Simulation summary

am-In2O3, In atom (bonded to 6 O; 3.22 Å from the defect) at interstitial H (charge +1; as a hydroxyl; nearest metals In at 2.7 Å, In at 2.8 Å, In at 3.1 Å, In at 3.2 Å and In at 3.2 Å) / LAK on r2SCAN geometries (remark: such values missed their lab check, which had only other elements; a learned potential made the glass; includes a lasting rearrangement of the glass) / ¹¹⁵In NMR quadrupolar coupling parameter C_Q -74 MHz
amorphous In-Ga-Zn-O (In:Ga:Zn = 4:1:1), In atom (bonded to 6 O; 3.32 Å from the defect) at an O vacancy holding one H (charge -1; as H on metal; the missing O was bonded to 3 In and 1 Ga; nearest metals In at 1.6 Å, In at 1.7 Å, In at 2.5 Å, In at 3.3 Å and In at 3.4 Å) / DFT (r2SCAN) (remark: such values missed their lab check, which had only other elements; a learned potential made the glass; it may ionize in a larger cell; metals trap two of the electrons, and in HSE06 such forms are almost never as stable as charge +1) / ¹¹⁵In NMR quadrupolar coupling parameter C_Q 274 MHz / EFG asymmetry parameter η 0.73
amorphous In-Ga-Zn-O (In:Ga:Zn = 2:1:2), In atom (neighbours O at 2.09, 2.17, 2.18, 2.21, 2.34 and 2.54 Å; nearest metal Zn at 3.07 Å; 3.59 Å from the defect) at an O vacancy (charge +2; the missing O was bonded to 2 In and 2 Zn; nearest metals In at 2.4 Å, Zn at 2.7 Å, In at 2.8 Å, Zn at 3.2 Å and In at 3.6 Å) / HSE06 on r2SCAN geometries (remark: such values missed their lab check, which had only other elements; a learned potential made the glass; includes a lasting rearrangement of the glass) / ¹¹⁵In NMR quadrupolar coupling parameter C_Q 300 MHz / EFG asymmetry parameter η 0.71
low-density a-InGaZnO4 model with ρ = 5.24 g·cm⁻³, In atom (bonded to 5 O; to 6 O without the defect; 3.53 Å from the defect) at interstitial H (charge -1; as H on metal; nearest metals In at 1.7 Å, Ga at 2.7 Å, Zn at 3.0 Å, Zn at 3.3 Å and Ga at 3.5 Å) / DFT (r2SCAN) (remark: such values missed their lab check, which had only other elements; a learned potential made the glass; usually not the lowest form at this charge) / ¹¹⁵In NMR quadrupolar coupling parameter C_Q -193 MHz / EFG asymmetry parameter η 0.79
amorphous In-Ga-Zn oxide (In:Ga:Zn = 3:1:2), In atom (bonded to 5 O; 2.86 Å from the defect) at an O vacancy holding two H (charge +2; as one H on metal and a hydroxyl; the missing O was bonded to 2 In, 1 Ga and 1 Zn; nearest metals In at 2.0 Å, In at 2.2 Å, Ga at 2.2 Å, Zn at 2.9 Å and Ga at 3.4 Å) / HSE06 on r2SCAN geometries (remark: such values missed their lab check, which had only other elements; a learned potential made the glass) / ¹¹⁵In NMR quadrupolar coupling parameter C_Q -196 MHz
amorphous In-Ga-Zn-O (In:Ga:Zn = 2:1:1), In atom (bonded to 5 O; 2.09 Å from the defect) at an O vacancy (charge +2; the missing O was bonded to 3 In and 1 Zn; nearest metals In at 2.1 Å, In at 2.4 Å, Zn at 2.5 Å, In at 2.8 Å and Zn at 3.1 Å) / HSE06 on r2SCAN geometries (remark: such values missed their lab check, which had only other elements; a learned potential made the glass; includes a lasting rearrangement of the glass) / ¹¹⁵In NMR quadrupolar coupling parameter C_Q -196 MHz
amorphous In-Ga-Zn-O (In:Ga:Zn = 3:1:1), In atom (bonded to 5 O; 3.83 Å from the defect) at an O vacancy holding one H (charge +1; as H on metal; the missing O was bonded to 1 In and 3 Zn; nearest metals In at 2.0 Å, Zn at 2.1 Å, Zn at 2.2 Å, Zn at 2.7 Å and Zn at 3.2 Å) / HSE06 on r2SCAN geometries (remark: such values missed their lab check, which had only other elements; a learned potential made the glass) / ¹¹⁵In NMR quadrupolar coupling parameter C_Q 222 MHz
amorphous In-Ga-Zn-O (In:Ga:Zn = 10:1:1), In atom (bonded to 5 O; 3.22 Å from the defect) at an O vacancy holding one H (charge +1; as H on metal; the missing O was bonded to 4 In; nearest metals In at 2.2 Å, In at 2.2 Å, In at 2.3 Å, In at 2.3 Å and In at 3.4 Å) / LAK on r2SCAN geometries (remark: such values missed their lab check, which had only other elements; a learned potential made the glass) / ¹¹⁵In NMR quadrupolar coupling parameter C_Q 191 MHz
indium zinc oxide (amorphous, 1 In per 1 Zn), In atom (neighbours O at 2.15, 2.17, 2.19 and 2.24 Å; H at 1.80 Å; nearest metal Zn at 2.96 Å; 1.8 Å from the defect) at interstitial H (charge -1; as H on metal; nearest metals In at 1.8 Å, Zn at 2.3 Å, Zn at 2.7 Å, Zn at 2.9 Å and Zn at 3.0 Å) / LAK on r2SCAN geometries (remark: such values missed their lab check, which had only other elements; a learned potential made the glass; usually not the lowest form at this charge; includes a lasting rearrangement of the glass) / ¹¹⁵In NMR quadrupolar coupling parameter C_Q 225 MHz / EFG asymmetry parameter η 0.65
amorphous In-Ga-Zn-O (In:Ga:Zn = 2:2:1), In atom (bonded to 6 O; 2.46 Å from the defect) at interstitial H (charge +1; as a hydroxyl; nearest metals Ga at 2.4 Å, In at 2.5 Å, Ga at 2.5 Å, Zn at 2.6 Å and Ga at 2.9 Å) / DFT (r2SCAN) (remark: such values missed their lab check, which had only other elements; a learned potential made the glass) / ¹¹⁵In NMR quadrupolar coupling parameter C_Q -194 MHz / EFG asymmetry parameter η 0.67
amorphous In-Ga oxide (In:Ga = 3:1), In atom (bonded to 6 O at 2.15 to 2.47 Å), defect-free, quenched sample 1 / LAK on r2SCAN geometries (remark: such values missed their lab check, which had only other elements; a learned potential made the glass) / ¹¹⁵In NMR quadrupolar coupling parameter C_Q 199 MHz
indium zinc oxide (amorphous, 2 In per 1 Zn), In atom (bonded to 5 O; 3.51 Å from the defect) at an O vacancy holding one H (charge +1; as H on metal; the missing O was bonded to 3 In; nearest metals In at 1.8 Å, In at 2.1 Å, In at 3.5 Å, In at 3.6 Å and In at 3.6 Å) / LAK on r2SCAN geometries (remark: such values missed their lab check, which had only other elements; a learned potential made the glass; includes a lasting rearrangement of the glass) / ¹¹⁵In NMR quadrupolar coupling parameter C_Q -188 MHz